First-principles data

a symmetry test for piezoelectricity run on monoclinic Gd2MoO6 finished: largest coupling of a longitudinal thickness vibration = 0.0 %, largest longitudinal piezoelectric strain coefficient = 0.0 pC/N, size of the longitudinal piezoelectric coefficient d along c = 0.0 pC/N, largest longitudinal piezoelectric stress coefficient = 0.00 C/m², largest transverse coefficient e31,f of a clamped film = 0.00 C/m², largest longitudinal piezoelectric voltage coefficient = 0.0 mV m/N
r2SCAN+D4 run on HfGeTe3 (space group Pnma) finished: volume = 32.2 Å³ per atom
DFT (PBEsol) run on hexagonal NbCrGe (niobium chromium germanide) (space group P-62m, hexagonal) finished: volume = 14.3 Å³ per atom
r2SCAN meta-GGA run on (111) tetragonal Zr-Co-Pb compound Zr2Co2Pb surface (space group P4/mbm, tetragonal) finished: surface energy = 1.66 J/m²
r2SCAN meta-GGA run on In3GaO6 (space group R-3) finished: volume = 12.2 Å³ per atom
r2SCAN meta-GGA run on Mg5Ag2 (space group Ibam) finished: volume = 20.2 Å³ per atom
Boltzmann equation in r2SCAN+rVV10 run on zinc-blende InAs (space group F-43m) finished: ratio of the best direction's lattice thermal conductivity to the worst's at 300 K by the Boltzmann equation in r2SCAN = 1.00, lattice thermal conductivity in its worst direction at 300 K by the Boltzmann equation in r2SCAN = 26.81 W/(m K), mean width of the phonons, as a share of their frequency, in r2SCAN with dispersion forces at 300 K = 1.0 %, mean lattice thermal conductivity at 300 K by the Boltzmann equation in r2SCAN = 26.81 W/(m K) [experimental value: thermal conductivity = 0.273 W/(cm K), or 27.3 W/(m K) (300 K, lattice part)]
r2SCAN, with HSE06's ε∞ run on rhombohedral Zn2InCr3S8 (zinc indium chromium sulfide) (space group R-3m, rhombohedral) finished: static permittivity = 10.9
an optimally tuned hybrid (PBE-based) run on monoclinic Ti9SnO20 (titanium tin oxide) (space group C2/m, monoclinic) finished: tuned share of exact exchange at short range = 22.5 %, spread of the Wannier function that it's tuned on = 1.05 Å²
r2SCAN meta-GGA run on rhombohedral Ca-Cu-Zn compound Ca2Cu12Zn5 (space group R-3m, rhombohedral) finished: energy of formation = -0.12 eV per atom
r2SCAN+U run on Ti2VO4 (space group C2/m), temperature: 300 finished: share of the heat-carrying phonons' scattering that is by four-phonon collisions at 300 K by the Boltzmann equation in r2SCAN+U = 3.0 %, free path beyond which half of the heat is carried at 300 K by the Boltzmann equation in r2SCAN+U = 42.0 nm
r2SCAN meta-GGA run on laihunite (Fe3Si2O8) finished: net moment = 0.00 μB per atom